DFT results

1. ZrSnS2TeSe, free-standing 2D crystal: r2SCAN (remark: doubtful: it includes the strain energy of another functional's geometry) enthalpy of mixing from the two-dimensional end members ZrSnS2Se2 and ZrSnS2Te2 of the same structure type 4.113 meV per atom
2. Zr2Sn2S4Te3Se, free-standing 2D crystal: PBE (remark: doubtful: it includes the strain energy of another functional's geometry) enthalpy of mixing from the two-dimensional end members ZrSnS2Se2 and ZrSnS2Te2 of the same structure type -4.779 meV per atom